* Pt₆LaGe₃Si (P-6m2, no. 187), aluminum-for-platinum substitution (AlPt) (11-fold site), sublattice concentration 1/18: hybrid DFT (HSE06) density of electronic states g(E) within roughly 0.4 eV on either side of the Fermi level 0.307 states/eV per atom
* Al₈Cu₄Zr (Immm, no. 71), neutral missing copper atom (VCu), supercell size: 26 atoms: DFT (r2SCAN) density of electronic states g(E) within roughly 0.4 eV on either side of the Fermi level 0.310 states/eV per atom